{"compound": "ScBiSe₃", "space_group": "R3m, no. 160", "method": "r2SCAN and r2SCAN+rVV10", "remark": "signs depend on the cell's orientation", "ionic contribution to the clamped EO tensor element r33 [pm/V]": 8.84, "ionic contribution to the clamped EO tensor element r22 [pm/V]": -5.80, "ionic contribution to the clamped EO tensor element r51 [pm/V]": -3.99, "ionic contribution to the clamped EO tensor element r13 [pm/V]": 0.76}
{"compound": "Sr₂O₂F₂", "space_group": "C2/m, no. 12", "system": "n-type carriers", "method": "HSE06+SOC", "Seebeck coefficient at 900 K and a carrier concentration of 1e+18 cm⁻³ [μV/K]": -755, "Seebeck coefficient at 900 K and a carrier concentration of 1e+19 cm⁻³ [μV/K]": -556, "Seebeck coefficient at 900 K and a carrier concentration of 1e+20 cm⁻³ [μV/K]": -360, "Seebeck coefficient at 900 K and a carrier concentration of 1e+21 cm⁻³ [μV/K]": -173}
{"compound": "VHgAgO₄", "space_group": "C2, no. 5", "method": "DFT-r2SCAN", "frequency of the strongest IR mode [1/cm]": 796, "intensity of the strongest IR band [km/mol]": 1529, "total integrated IR intensity [km/mol]": 5588, "largest ωLO among the polar modes [1/cm]": 889}
{"compound": "PtTe", "space_group": "R-3m", "method": "DFT-r2SCAN", "RMS Fermi speed [×10⁶ m/s]": 0.83, "electron–phonon coupling-weighted log-average phonon energy ħω_log [meV]": 9.3, "coupling-weighted RMS phonon energy [meV]": 12, "electron-phonon coupling constant λ times mean square phonon energy [meV²]": 64, "median phonon energy weighted by α²F(ω)/ω [meV]": 9.0, "ħω_max [meV]": 22}